DFT results

Formula	Space group	Method	Magnetic moment [μB per atom]
Rb2Yb5Si12	Immm	r²SCAN+rVV10	0.00
barium hydride chloride (BaHCl)	P4/nmm, no. 129	r2SCAN	0.00
aphthitalite (tripotassium sodium disulfate)	-	r2SCAN	0.00
Y2RuIn	P4/mmm, no. 123	r²SCAN+rVV10	0.00
Hf10N13	C2/m, no. 12	r2SCAN	0.00
BaSc2Ga2	I4/mmm, no. 139	PBE	0.00
BaLuCu4	P6/mmm, no. 191	r2SCAN	0.00
YFeC2	Amm2	r2SCAN	0.00